Simulation summary

When I substituting for Te (site 1 of 4) in AuGaTe2 (space group P1) (1 in 12) is calculated with HSE06+D3(BJ), the theoretical occupied-unoccupied gap is 0.000 eV.

When Ge incorporated on the As sublattice in thortveitite-type Ca2As2O7 (space group C2/m) (1 in 6) is calculated with DD-RSH-CAM, the theoretical occupied-unoccupied gap is 5.838 eV, the net spin magnetisation per cell is 1 Bohr magnetons and the highest spin moment of any atom is 0.820 Bohr magnetons.